| Formula | Space group | Functional | Formation energy [eV atom⁻¹] |
|---|---|---|---|
| orthorhombic InRh₂Ba₂ | Immm, #71 | r²SCAN | -0.39 |